{"formula": "Ga6Se5S", "case": "sheet", "xc": "r2SCAN+D3(BJ)-ATM", "remark": "doubtful", "EA [eV]": 3.6}
{"formula": "tribarium tungstate", "sg": "C2/m", "xc": "HSE06 hybrid DFT", "theoretical smallest direct gap [eV]": 4.477}
{"formula": "NbRh₆Ta", "sg": "P4/mmm", "xc": "DFT (PBEsol)", "atomic volume [A^3/atom]": 14}
{"formula": "CoRhTiZn", "sg": "F4̄3m", "case": "(110) facet, slab thickness = 10.4 Å", "xc": "HSE06 hybrid DFT", "N(E) within ~0.2 eV of EF [states/eV per atom]": 0.357}
{"formula": "Al₅CuRh₆", "sg": "Cmmm", "case": "(010) facet, slab thickness = 18.8 Å", "xc": "SOGGA", "remark": "doubtful: it includes the strain energy of another functional's geometry", "surface energy σ [J/m^2]": 2.5}
{"formula": "Al₆Ge₅", "sg": "R3̄c", "case": "Pb replacing Ge (6-fold site), sublattice concentration 1/20", "xc": "PET-OMat-S (machine-learned potential)", "substitution energy [eV]": 0.9}
{"formula": "Fe₅Rh", "sg": "C2/m", "case": "(100) facet, slab thickness = 12.9 Å", "xc": "r2SCAN meta-GGA", "nearest-neighbor distance averaged over all atoms [angstrom]": 2.478, "film thickness (nucleus to nucleus) [angstrom]": 11.59, "shortest interatomic distance [angstrom]": 2.421}
{"formula": "Cd₂K₂SSe₂", "sg": "C2/m", "xc": "r2SCAN meta-GGA", "remark": "doubtful", "hole effective mass mh* harmonically averaged over directions [m0]": 0.746}
{"formula": "NbRh₅", "case": "(100)-oriented film, thickness ≈ 8 Å", "xc": "HSE06 hybrid DFT", "theoretical band gap [eV]": 0.0}
{"formula": "Cl₆In₂KLa", "sg": "R3", "xc": "DFT (PBEsol)", "theoretical maximum bandgap in the neighbourhood of the Fermi energy [eV]": 3.164, "theoretical energy of the lowest unoccupied state relative to the highest occupied state [eV]": 3.164}
{"formula": "H₂HfSe", "sg": "R3̄m", "case": "neutral Li interstitial defect, pure-element reservoirs, 32-atom supercell", "xc": "rVV10", "E_form [eV]": -1.2}
{"formula": "CaLa2CSn", "sg": "P2/m", "case": "Si substituting for Sn, 1 in 6", "xc": "DFT (PBEsol)", "substitution energy [eV]": 1.1}
{"formula": "Sc3CoPd2", "sg": "P4/mmm", "case": "Ni substituting for Co, 1 in 4", "xc": "r2SCAN meta-GGA", "remark": "doubtful", "cell spin magnetic moment [μB]": 2.622}
{"formula": "Hf₂NbS₃Te₃", "sg": "P3m1", "case": "Ta replacing Nb, sublattice concentration 1/4", "xc": "r2SCAN+SOC", "N(E) within ~0.4 eV of EF [states/eV per atom]": 0.397}
{"formula": "CrPd₈", "sg": "I4/mmm", "case": "(100) facet, slab thickness = 12.3 Å", "xc": "HSE06 hybrid DFT", "remark": "not the ground state", "N(E) within ~0.2 eV of EF [states/eV per atom]": 0.544, "spin polarization around the Fermi energy [%]": 58.77, "max. atomic spin moment ms [μB]": 3.578}
{"formula": "Se₇TaTeZr₃", "sg": "Cm", "case": "neutral interstitial Te, simulation box of 36 atoms", "xc": "rev-vdW-DF2", "N(E) within ~0.4 eV of EF [states/eV per atom]": 0.299}